Simulation summary

Compound, Space group, Case, Functional, Remark, Result
free pair of neutral copper and tantalum atoms, -, lowest-energy spin-unrestricted solution found, scalar-relativistic r2SCAN, -, excess of α over β electrons at an interatomic distance of 0.35 Å 2; excess of α over β electrons at an interatomic distance of 0.4 Å 2; excess of α over β electrons at an interatomic distance of 0.45 Å 2; excess of α over β electrons at an interatomic distance of 0.5 Å 2; excess of α over β electrons at an interatomic distance of 0.6 Å 4; excess of α over β electrons at an interatomic distance of 0.7 Å 4
the reaction Al(N(CH3)2)3(g) + Rh(CH2CHCH2)(CO)2(g) → RhAl(s) + CH3CHCH2(g) + HN(CH3)2(g) + 2 CH3NCH2(g) + 2 CO(g), -, -, ωB97M(2) with measured sublimation enthalpies and rev-vdW-DF2's formation energy of the solid, the same calculation in ωB97M-V missed its lab check, heat of reaction at 298 K (ΔH) 1.18 eV
gaseous ZrF3(NMe2)⁺, -, "doublet, cation of: (dimethylamido)trifluorozirconium", ωB97X-D3(BJ), -, Hirshfeld atomic charge of Zr 1.12 e; Hirshfeld partial charge on each fluorine atom -0.22 e; dimethylamido ligand charge (Hirshfeld) 0.54 e; Hirshfeld spin population on the Zr atom 0.04; unpaired spin population on each fluorine from Hirshfeld analysis 0.01; Hirshfeld ρ_spin(NMe₂) 0.95
a-InZnO (In:Zn = 1:2), -, "Zn atom (bonded to 4 O; 2.71 Å from the defect) at interstitial H (charge -1; as a hydroxyl; nearest metals In at 2.6 Å, Zn at 2.7 Å, In at 2.8 Å, Zn at 2.8 Å and Zn at 2.9 Å)", HSE06 on r2SCAN geometries, "such values missed their lab check; a learned potential made the glass; metals trap two of the electrons, and in HSE06 such forms are almost never as stable as charge +1; includes a lasting rearrangement of the glass", zinc-67 quadrupolar coupling C_Q 7.7 MHz
amorphous Al2O3 with 7.2 OH per nm², -, "reaction C3H9OSi* + H* → C3H10OSi at a full inhibitor layer of chlorotrimethylsilane (bound by SiMe3Cl + H* → SiC3H9* + HCl; 2.7 per nm²), 1.11 nm² cell", transition-state theory on r2SCAN+rVV10, this method missed its lab check on layers' densities and losses; one patch of a glass that a learned potential made; the slab has a lower form, "forward Arrhenius activation energy at 250 °C 0.37 eV; logarithmic forward prefactor log10(νf/s⁻¹) at 250 °C 12.8; decadic logarithm of the rate constant for the forward step in s⁻¹ at 250 °C 9.3; log10 kr (reverse reaction, kr in s⁻¹) at 250 °C 12.2; Ea for desorption of the gaseous product (Arrhenius, 250 °C) 0.94 eV; log10 of the prefactor of desorption of the gaseous product in s⁻¹ at 250 °C 18.6"
"O_i defect in amorphous Ga-Zn oxide, cation ratio Ga:Zn = 5:1", -, "at a site where it rests at charge 0 as a peroxide ion, with O bonded to Ga at 2.00 Å, Zn at 2.32 Å, and O bonded to Ga at 1.89 Å, Ga at 1.93 Å, Fermi level at the conduction band minimum, against ½O2", HSE06, "a learned potential made the glass; not checked against measurements, and a related check on crystals missed; one site in one model", formation energy in charge state 0 1.09 eV; formation energy in charge state -2 -2.32 eV
HCOOH adsorbed on Ir(111), -, -, optB88-vdW//rev-vdW-DF2, the same calculation in rev-vdW-DF2 missed its lab check, "adsorption energy E_ads (negative = bound) -0.75 eV; formation energy (gas-phase references: H2O, CH4, H2) 1.15 eV"
gas-phase dissociative ionization e⁻ + Mn(MeCp)(CO) → Mn(MeCp) + CO⁺ + 2 e⁻, -, -, r2SCAN-D4//ωB97X-D3(BJ), not checked against measurements, "Eth (thermochemical, 0 K) 14.93 eV"
"a-InGaZnO4 (low density, 5.24 g/cc)", -, "O atom (neighbours In at 2.09 Å (which has 4 O), In at 2.20 Å (6 O), In at 2.28 Å (5 O), In at 2.33 Å (6 O); 3.49 Å from the defect) at an O vacancy (charge +1; the missing O was bonded to 1 In, 1 Ga and 1 Zn; nearest metals Ga at 1.7 Å, In at 2.2 Å, Zn at 3.0 Å, Zn at 3.4 Å and Zn at 3.8 Å)", HSE06 on r2SCAN geometries, not checked against measurements; a learned potential made the glass; this form is never the stable one in HSE06, isotropic ¹⁷O hyperfine constant a_iso -21.8 MHz; smallest-magnitude principal value of the ¹⁷O hyperfine tensor -10.7 MHz; principal value of A(¹⁷O) with the second-largest magnitude -10.8 MHz; principal ¹⁷O hyperfine coupling constant of largest magnitude -44.0 MHz
amorphous In-Ga-Zn-O (In:Ga:Zn = 1:2:1), -, "Ga atom (bonded to 5 O; 3.45 Å from the defect) at interstitial H (charge +1; as a hydroxyl; nearest metals In at 2.5 Å, Ga at 2.5 Å, In at 2.6 Å, Ga at 3.0 Å and Ga at 3.0 Å)", HSE06 on r2SCAN geometries, such values missed their lab check; a learned potential made the glass; includes a lasting rearrangement of the glass, ⁷¹Ga quadrupole coupling C_Q (eQV_zz/h) -17.5 MHz
amorphous Ga-Zn oxide (Ga:Zn = 1:5), -, "O atom (bonded to 1 Ga and 3 Zn; 3.56 Å from the defect) at an O vacancy (charge 0; the missing O was bonded to 4 Zn; nearest metals Zn at 1.6 Å, Zn at 1.7 Å, Zn at 1.7 Å, Zn at 1.9 Å and Zn at 3.7 Å)", HSE06 on r2SCAN geometries, such values missed their lab check; a learned potential made the glass, electric quadrupole coupling constant C_Q of the O-17 nucleus -3.13 MHz
otherwise clean Si(001)-2×1, -, "reaction Cl* + H* → HCl(g) (recombinative desorption) at facing atoms of two dimer rows (Si-Cl and Ge-H), 2.36 nm² cell", rev-vdW-DF2//r2SCAN+rVV10, "r2SCAN+rVV10 missed its lab check on barriers; a state with two lone dangling bonds may have a lower, spin-polarized form", "forward reaction barrier, Ea,fwd 1.48 eV; Ea,rev (from adsorbed products) 0.07 eV; overall energy barrier including desorption (largest rise from any state to a later one) 1.77 eV"
gas-phase oxidative-addition reaction [Ir(acac)(CO)] + CH4 → [IrH(acac)(CH3)(CO)], -, acac: acetylacetonate, r2SCAN-D4//ωB97X-D3(BJ), the same calculation in ωB97M-V missed its lab check on transition metals' reaction enthalpies, ΔH_rxn at 298 K -124.9 kJ/mol
an N vacancy near the interface of Si3N4 on the polar faces of GaN, -, "1.2 Å into the amorphous Si3N4 from interface 1, the Ga face, (0001), of GaN against Si3N4, at a site bonded to 1 Ga + 2 Si", HSE06, one site in one model; a metastable level; the glass itself may hold the carrier; this method missed its lab check; includes rebonding, "optical (vertical) defect level for charge +2 → +1, referenced to the valence band edge of GaN 2.16 eV; relaxation energy after the vertical transition from charge +2 to +1 1.61 eV; configuration-coordinate difference ΔQ between the +2 and +1 charge states 7.3 amu^½ Å"
copper, Fm-3m, "interstitial C paired with Rh substituting for Cu, supercell with 108 lattice sites", r2SCAN, not checked against measurements, "binding energy (most stable structure identified, positive for attraction and negative for repulsion) 0.514 eV"
unsupported (001) nanosheet comprising 6 cationic layers of orthorhombic Pca21-Hf0.5Zr0.5O2, -, "polar axis c, Hf and Zr in alternate planes, 1×2 cell, with 2 × (OH⁻ added on the positive face and H⁺ added on the negative face), doped with 1 La for Hf and 1 interstitial H per 53 Å² cell, dopants in the outermost cation layer at the polarization's negative face", r2SCAN+rVV10, not checked against measurements, ECN_av(La) 5.0; average La bond length 2.379 Å; average net Bader charge per La atom 2.19 e; shortest lanthanum–hydrogen distance 3.39 Å; average change in host bond vectors far from the dopant sites 0.01 Å
the gas-phase dissociative ionization e⁻ + Se(tBu)Cl → Se(tBu) + Cl⁺ + 2 e⁻, -, -, B2GP-PLYP-D3(BJ)//ωB97X-D3(BJ), not checked against measurements, "Eth (thermochemical, 0 K) 15.56 eV"
polar Pca2_1 Hf0.5Zr0.5O2(001) slab between the (110) faces of two tungsten electrodes shorted together, -, "8 cation planes thick, ordered alloy, bcc W strained to fit the film, abrupt single-domain model, polarization counted from cubic fluorite, with W in place of all the outermost cations and 1 O added for each outermost cation at its top interface, at the top electrode", TASK on r2SCAN+rVV10 geometries, the same calculation in r2SCAN+rVV10 missed its lab check; includes any change in the interface's bonding, change in electron Schottky barrier height on polarization reversal (P away from minus toward the electrode) 0.95 eV
O vacancy in the interfacial region of orthorhombic Hf0.5Zr0.5O2(100) on amorphous SiO2, -, "interface 1, 5.9 Å deep in orthorhombic Hf0.5Zr0.5O2, 1 bonds to Hf and 2 to Zr", HSE06, one site in one model, "net spin magnetic moment in charge state +2 0.00 μB; shortest distance between neighbouring atoms across the vacancy, Hf-Zr, charge state +2 3.83 Å"
surface step CH3C(CH2)CH3* + O* → CH3C(CH2)CH2* + OH* on the (111) face of molybdenum, -, -, rev-vdW-DF2, -, "C–H distance in the transition state, breaking bond 1.46 Å; forming H-O bond distance at the TS 1.25 Å; transition-state imaginary-mode wavenumber with immobile slab atoms, sign dropped 1403 cm^-1; net charge on the adsorbate at the saddle point (Bader partitioning) -1.70 e; zero-point vibrational energy correction to the forward reaction barrier -0.14 eV"
the gas-phase reaction CH3CH2CH2N(CH3)CH3 → HN(CH3)2 + CH3CHCH2, -, -, r2SCAN+rVV10//PBE0-D3(BJ), not checked against measurements, enthalpy of reaction at 298 K 80.7 kJ/mol
Ru(0001) with a terrace F density of 1.0 per nm², -, "etch step *RuOF + *F → RuOF2(g) (the Ru is an adatom, and takes F from the terrace), 1.01 nm^2 surface supercell", RPBE//r2SCAN+rVV10, not checked against measurements, reverse activation barrier relative to the adsorbed products 0.24 eV
dipalladium silicide, P-62m, "suspended (10-10)-oriented film, 0.56 nm in thickness,, 7 atomic layers, Pd termination top and bottom, bulk-truncated d12(Pd–Si) = 0.34 Å", RPBE on rescaled r2SCAN geometries, -, "g(EF), electronic density of states per atom at the Fermi level 0.289 states/(eV atom)"
Ti replacing Al in the Mo(110) / a-Al2O3 / Mo(110) stack with 6.2 O atoms per nm² in excess, -, "2.3 Å from the outermost electrode plane at interface 1, site bonded to 5 O, 8.9×10¹³ cm⁻²", PBEsol, one site in one model; includes another atom's leaving its site; includes a wider rearrangement of the stack; not checked against measurements, formation energy at the electrode's Fermi level (against hcp Ti and fcc Al) -0.35 eV
monoclinic hafnium(IV) oxide, P21/c, "Si_Hf defect, spin-polarized, total moment 1 μB at charge state +1 and 0 μB at charge state 0", HISS, the host also self-traps holes; such values missed their lab check, vertical optical transition energy for hole ionization at q = +1 2.78 eV
In segregated to the coincidence interface between Mo(001) and TiN(001), -, "area per solute 0.79 nm², supercell with 8:9 surface cells, rotation angle 45°, in-plane strains in TiN of -0.7% and -0.7%", PBEsol, "not checked against measurements; an idealized interface, with no sites tried inside the TiN", "E_seg,min (from a bulk Mo substitutional site, negative if bound) -1.36 eV"
Zr5Rh2In4, Pbam, "r²SCAN geometry, c < a < b setting", r2SCAN, -, "a-axis ρ₀λ figure of merit in the constant-mean-free-path approximation 82.5 ×10⁻¹⁶ Ω m²; ρλ along the b axis at constant λ 164 ×10⁻¹⁶ Ω m²; product of bulk resistivity and electron mean free path for current along c, with constant mean free path 15.0 ×10⁻¹⁶ Ω m²; resistivity × mean free path (constant MFP, based on direction-averaged conductivity) 35.4 ×10⁻¹⁶ Ω m²"
gas-phase abstraction reaction of H atoms with MoO2I2 to give MoO2I and HI, -, -, ωB97X-D3(BJ), -, "transition-state entropy at 298 K and 1 bar (relative to the separated reactants, doublet path) -102.0 J/(mol K); zero-point contribution to the transition-state enthalpy (relative to the separated reactants, doublet path) 11.6 kJ/mol"
"Sn adatom on a free-standing 1H-MoS2 monolayer with two neighbouring V_S2 column vacancies, top and bottom S missing in each", -, -, RPBE on r2SCAN+rVV10 geometries, not checked against measurements, "ΔE‡ for passage through the sheet, relative to the landing site 2.96 eV"
atomic F adsorbed on α-cristobalite SiO2(101) with 4.9 Cl per nm², -, "coverage 0.61 per nm², reacted: on 1 Si, Cl came loose from the slab, and in the surface 1 Si-Cl bond opened", ωB97M-V//r2SCAN+rVV10, not checked against measurements; other products may be lower, E_ads for reactive adsorption from the gas phase (negative if exothermic) -2.17 eV
bond breaking in a free SnCl molecule to give neutral Sn and Cl atoms, -, -, PBE0-D3(BJ)//ωB97X-D3(BJ), not checked against measurements; an atom's spin-orbit lowering may be too small, bond cleavage energy at 0 K 3.89 eV
cyclo[CH2CH2CH2CH2CH2CH2]* → cyclo[CH2CH2CH2CH2CH2CH]* + H* on the Al-terminated (100) surface of RuAl, -, -, harmonic transition-state theory on rev-vdW-DF2, this method missed its lab check on barriers, "200 °C forward rate constant, log10(k/s⁻¹) -1.4; 300 °C forward rate constant, log10(k/s⁻¹) 1.0; 400 °C forward rate constant, log10(k/s⁻¹) 2.6; log10 of the reverse rate coefficient in s⁻¹ per surface site at 300 °C, for unit coverages of the reacting species 1.6; log10 of the reactive sticking coefficient at 300 °C -10.5"